According to transition-state theory on rev-vdW-DF2//r2SCAN+rVV10 (no better than guessing on published processes), the initial uptake of bis(cyclopentadienyl)nickel with no inhibitor on (2×1)-reconstructed Si(100) with each dimer atom capped by a single H compared with amorphous SiO2 bearing 4.1 OH/nm² (precursor partial pressure 10 Pa) (remark: this method missed its lab check on sticking probabilities; first steps on ideal surfaces, not a film's selectivity; one patch of a glass that a learned potential made; the slab has a lower form; this approach missed its lab check on selectivity) has a log10 of the uptake rate on H-terminated Si normalized to that on SiO2 at 150 °C of -1.8, a log10 of the uptake rate on H-terminated Si normalized to that on SiO2 at 250 °C of -1.6 and a log10 of the uptake rate on H-terminated Si normalized to that on SiO2 at 350 °C of -1.5.